LDA predicts that ordered Si0.5Sn0.5 (space group Ama2, no. 40) has a V/N of 25.8 A^3/atom.

SevenNet-l3i5 (machine-learned potential) predicts that Sn2ZrTiO6 (space group P4/mmm) has a wavenumber of the lowest-lying optical phonon at the Brillouin zone centre (negative if imaginary) of -255.7 cm⁻¹.

PBE+D3(BJ) gives CdSbS3 (space group C2/m) an electron effective mass of 0.21 mₑ.

PBE gives TmMnCu5 (space group Pnma, no. 62) an E_form of -0.10 eV atom⁻¹.

MACE-MPA-0 (machine-learned potential) gives alpha-CuInSe2 (uniaxial strain ∥ [110]: +1.5%) a strain-induced change in total energy of 0.911 meV atom⁻¹ and an axial stress under uniaxial loading (tensile positive) of 0.764 GPa.

rVV10 predicts that Ge2Sc2Te5 (space group P-3m1, no. 164) ((0001) plane strained biaxially by +2.4%, remaining dimensions unchanged) has an average nearest-neighbor distance ⟨dNN⟩ of 2.989 Å, a minimum first-shell distance around Ge of 3.053 Å and a longest Ge–neighbour distance in the first coordination sphere of 3.083 Å.

TPSS gives PtPdSi2 (space group Pmn2_1, no. 31) ((001) biaxial strain, ε = -2%) a density of states within about 0.2 eV of the Fermi energy of 0.295 states/eV per atom.

revPBE+D3(BJ) gives Al3P2As (space group P3m1, no. 156) an electron effective mass of 0.32 mₑ.

PBE predicts that Ti2NbVSi8 (space group C222) has an E_form of -0.53 eV atom⁻¹.

PBE predicts that YSc2N3 (space group Immm) (at 2 GPa) (remark: doubtful: the gap is so narrow that the bands may be crossed or inverted) has a calculated lowest direct bandgap of 0.552 eV.

PET-OMAD-S (machine-learned potential) predicts that B1 InN has an isotropic shear modulus μ (Hill approximation) of 99.70 GPa, a polycrystalline Young's modulus (Hill) of 250.7 GPa, an energy difference ΔE with respect to the wurtzite phase of 162.6 meV atom⁻¹, a VRH Poisson's ratio of 0.257, a vL (polycrystal) of 5.988 km/s and a shear sound speed (polycrystalline) of 3.424 km/s.

r2SCAN predicts that a 2D sheet of ordered Ta0.75Nb0.25S2 (biaxial strain ε∥ = +3%) has a density of states within about 0.2 eV of the Fermi energy of 0.645 states/eV per atom, a strain-induced change in total energy of 29.27 meV atom⁻¹ and a mean in-plane stress (σxx + σyy)/2 (negative in compression) of 4.550 N/m.